Simulation summary

When the reaction Ru(dmbd)(CO)3(g) + 10 N2O(g) → Ru(s) + 4 CO2(g) + 5 CO(g) + 5 H2(g) + 10 N2(g) (dmbd: 2,3-dimethylbutadiene) is calculated with ωB97M(2) with measured sublimation enthalpies (remark: the same calculation in ωB97M-V missed its lab check), the enthalpy of reaction at 298 K is -25.21 eV. We ran DFT (r2SCAN) on the Lomer edge dislocation in boron nitride (BN) in F-43m (b = 1/2⟨110⟩, line direction ⟨110⟩, slip plane (001), lowest-energy core found, periodic dislocation dipole, core separation 11 Å) (remark: not checked against measurements; the crystal between the cell's cores is strongly sheared) and found that its min. bond angle (B core) is 101 degrees, its maximum bond angle at the B core is 132 degrees, its min. ΔV_Voronoi/V_bulk, B core is -12.7 % and its upper limit of the per-atom Voronoi volume change with respect to the perfect crystal, B core is 36.6 %. We ran harmonic transition-state theory on RPBE//rev-vdW-DF2 on the reaction H2* → 2 H* on Mo(110) precovered with 1.1 PhEt per nm² (1.75 nm² cell, PhEt: ethylbenzene) and found that its log10 of the reverse rate coefficient in s⁻¹ per surface site at 300 °C, for unit coverages of the reacting species is 4.8 and its log10 γ (reaction probability per gas-phase collision with the surface, no blocking by the layer, 300 °C) is -0.3. We ran rev-vdW-DF2//r2SCAN+rVV10 on SiH4 adsorbed on AlN(10-10) with one OH on each top Al and one H on each top N (molecularly adsorbed at 1.08 per nm²) (remark: not checked against measurements; the surface is metastable, as it has a lower form) and found that its ΔE_ads (negative means binding) is -0.25 eV.